## hydroxylated alpha-phase Al₂O₃ (0001) with 15.3 × 10¹⁴ bridging OH groups per cm², C atom (in C3H8HfN; bonded to 3 H and N) of the adsorbed product of the step O-H* + (O)2Hf(NEtMe)2* → (O)3Hf(NEtMe)* + HNEtMe (earlier: Hf(NEtMe)4 binds at O-H and loses NEtMe as HNEtMe, then the grafted group loses NEtMe as HNEtMe to another O-H), 0.73 nm⁻² coverage
HSE06 ΔSCF on r²SCAN+rVV10 geometries results
remark: not checked against measurements; the product may have lower forms
C 1s CLS referenced to C bonded to 3 H and N in free Hf(NMeEt)4, average of 4 like atoms: -0.97 eV